Computed values

Al2ZnCuLiSe2S3 in C2221, #20 by DFT-HSE06 => theoretical direct gap Eg^dir 3.25 eV, density 3.59 g/cc, formation energy with respect to competing phases 17 meV per atom
SrSc2S4 in Cmcm by DFT-HSE06 => theoretical bandgap 1.8 eV